Calculated properties

| Crystal | Space group | System | Method | Result |
|---|---|---|---|---|
| TaNbMo3 intermetallic | Cm | -2% strain applied along the [010] axis | DFT-PBEsol | maximum first-shell bond length around tantalum 3.227 angstrom; ⟨ε_⊥⟩ 0.574 % |
| WTa3O8 (tungsten tantalum oxide) | Pmmm | +0.8% strain applied along the [100] axis | DFT-PBE | maximum first-shell bond length around tantalum 2.082 angstrom; ⟨ε_⊥⟩ -0.227 % |
| Ta5NbC6 (tantalum niobium carbide) | Pmmm | (001)-plane biaxial strain: -1.5% | DFT-PBEsol | maximum first-shell bond length around tantalum 2.220 angstrom; lattice strain Δd/d_0 of the (001) planes 0.913 % |
| Li2TaNbO6 (lithium tantalum niobium oxide) | C2 | (001)-plane biaxial strain: +1.5% | DFT-PBE | maximum first-shell bond length around tantalum 2.087 angstrom; lattice strain Δd/d_0 of the (001) planes 0.947 % |